| Crystal | System | Method | Remark | WBI of the In–P bond to the leaving group | Central In atomic charge (IAO) [e] | IAO partial charge of the leaving phosphorus atom [e] |
|---|---|---|---|---|---|---|
| the second transition state in the aqueous oxidation of the In-P bond of In(OH)2(H2O)-PH2 (a cluster model of InP) by H2O2 | 6 further explicit waters, etchant at 1 mol/L, multistep oxidation; at this point: P-O forms, In-P breaks and O-O breaks | ωB97M-V/SMD//B3LYP-D4 | probably too high, as this functional overestimates saddles with a long O-O bond | 0.58 | 1.40 | -0.17 |